Formula	Case	Functional	Remark	Result
amorphous HfO2 and amorphous SiO2 between TiN(001) electrodes with 1.7 more O per nm²	model's 13 Hf atoms bonded to six O in the amorphous HfO2 in a stack	PBEsol on r²SCAN geometries	atoms' shifts narrowly missed their lab check; one small model of the interface; the shift's zero is unsure by a few tenths of an eV; the frozen core made Hf's shifts 21% too large in test molecules	site-averaged initial-state Hf 4f XPS shift relative to the mean line 3 to 5.5 Å away from the metal in amorphous HfO₂ 0.18 eV; min. initial-state Hf 4f BE shift vs. the mean BE in a-HfO₂, 3–5.5 Å from the metal -0.30 eV; Hf 4f ΔBE (initial state, max) vs. the a-HfO₂ average at 3–5.5 Å from the metal 0.75 eV
W(110)/a-HfO₂/W(110) stack with 6.2 extra O atoms per nm²	model's 3 Hf atoms bonded to eight O in the amorphous HfO2 in a stack	PBEsol on r²SCAN geometries	atoms' shifts narrowly missed their lab check; one small model of the interface; the stack has a lower, rebuilt form; the shift's zero is unsure by a few tenths of an eV; the frozen core made Hf's shifts 21% too large in test molecules	site-averaged initial-state Hf 4f XPS shift relative to the mean line 3 to 5.5 Å away from the metal in amorphous HfO₂ 0.26 eV; min. initial-state Hf 4f BE shift vs. the mean BE in a-HfO₂, 3–5.5 Å from the metal 0.20 eV; Hf 4f ΔBE (initial state, max) vs. the a-HfO₂ average at 3–5.5 Å from the metal 0.33 eV
monoclinic HfO2(010) between Pt(111) electrodes	model's 42 Hf atoms bonded to seven O in the monoclinic HfO2(010) in a stack	PBEsol on r²SCAN geometries	atoms' shifts narrowly missed their lab check; one small model of the interface; the shift's zero is unsure by a few tenths of an eV; the frozen core made Hf's shifts 21% too large in test molecules	average hafnium 4f binding-energy shift without final-state effects, measured from the mean line position in monoclinic HfO₂(010) at a distance of 3 to 5.5 Å from the metal 0.04 eV; minimum initial-state Hf 4f core-level shift relative to the mean line position 3 to 5.5 Å from the metal in monoclinic HfO₂(010) -0.21 eV; maximum initial-state contribution to the Hf 4f chemical shift with respect to the average over monoclinic HfO₂(010) sites 3 to 5.5 Å from the metal 0.47 eV
HfO2/SiO2 on Si(001) (model 2)	model's 17 Hf atoms bonded to six O in the amorphous HfO2 in a stack	PBEsol on HSE06 geometries	atoms' shifts narrowly missed their lab check; one small model of the interface; the frozen core made Hf's shifts 21% too large in test molecules	mean initial-state ΔBE(Hf 4f) relative to the a-HfO₂ interior average -0.07 eV; minimum Hf 4f binding-energy shift in the initial-state approximation, referenced to the mean line inside the amorphous HfO₂ layer -0.67 eV; maximum initial-state Hf 4f core-level shift relative to the mean line inside the amorphous HfO₂ 0.58 eV
monoclinic HfO2(001) between TaN(001) electrodes	model's 2 Hf atoms bonded to six O and one N in the monoclinic HfO2(001) in a stack	PBEsol on r²SCAN geometries	atoms' shifts narrowly missed their lab check; one small model of the interface; the stack has a lower, rebuilt form; the shift's zero is unsure by a few tenths of an eV; the frozen core made Hf's shifts 21% too large in test molecules	average hafnium 4f binding-energy shift without final-state effects, measured from the mean line position in monoclinic HfO₂(001) at a distance of 3 to 5.5 Å from the metal 0.22 eV; minimum initial-state Hf 4f core-level shift relative to the mean line position 3 to 5.5 Å from the metal in monoclinic HfO₂(001) 0.17 eV; maximum initial-state contribution to the Hf 4f chemical shift with respect to the average over monoclinic HfO₂(001) sites 3 to 5.5 Å from the metal 0.26 eV
monoclinic HfO2(001) on amorphous SiO2	model's 3 Hf atoms bonded to six O in the monoclinic HfO2 in a stack	PBEsol on HSE06 geometries	atoms' shifts narrowly missed their lab check; one small model of the interface; the frozen core made Hf's shifts 21% too large in test molecules	mean initial-state Hf 4f binding-energy shift (relative to the mean line inside the monoclinic HfO2) -0.39 eV; lowest initial-state Hf 4f binding-energy shift (relative to the mean line inside the monoclinic HfO2) -0.49 eV; highest initial-state Hf 4f binding-energy shift (relative to the mean line inside the monoclinic HfO2) -0.24 eV
amorphous HfO₂ on single-layer WSe₂	model's 24 Hf atoms bonded to seven O in the amorphous HfO2 in a stack	PBEsol on HSE06+D3(BJ) geometries	atoms' shifts narrowly missed their lab check; one small model of the interface; the frozen core made Hf's shifts 21% too large in test molecules	mean initial-state ΔBE(Hf 4f) relative to the a-HfO₂ interior average 0.07 eV; minimum Hf 4f binding-energy shift in the initial-state approximation, referenced to the mean line inside the amorphous HfO₂ layer -0.43 eV; maximum initial-state Hf 4f core-level shift relative to the mean line inside the amorphous HfO₂ 0.70 eV
(100)-oriented orthorhombic HfO₂ on amorphous Al₂O₃	model's 2 Hf atoms bonded to six O in the orthorhombic HfO2 in a stack	PBEsol on HSE06 geometries	atoms' shifts narrowly missed their lab check; one small model of the interface; the frozen core made Hf's shifts 21% too large in test molecules	mean initial-state Hf 4f binding-energy shift (relative to the mean line inside the orthorhombic HfO2) -0.34 eV; lowest initial-state Hf 4f binding-energy shift (relative to the mean line inside the orthorhombic HfO2) -0.43 eV; highest initial-state Hf 4f binding-energy shift (relative to the mean line inside the orthorhombic HfO2) -0.25 eV